formula & space group & experiment & method & remark & E_form [eV per atom] \\
\hline
hexagonal Mg2Cs2Br3I3 & P-6m2 & - & PBEsol & - & -1.63 \\
tetragonal PVO4 & I-4 & - & PBE & - & -2.17 \\
rhombohedral GaInSe2 & R3m & - & PBE+D3 & doubtful: it includes the strain energy of another functional's geometry & -0.54 \\
Sc3GaN4 & Pm-3m & - & SevenNet-l3i5 (machine-learned potential) & - & -1.45 \\
MnP-type NiSi & - & formation enthalpy -89.9 kJ/mol, or -0.466 eV/atom (298 K) & PBEsol & - & -0.59 \\
monoclinic Ni3PtCo2Si6 & Pm & - & LDA & doubtful: it includes the strain energy of another functional's geometry & -0.57 \\
trigonal In2NAs & P3m1 & - & PBE & - & 0.16 \\
NbS2 & P63/mmc & NbS2 (phase not stated): formation enthalpy -356 kJ/mol (298.15 K) & LDA & doubtful: it includes the strain energy of another functional's geometry & -1.24 \\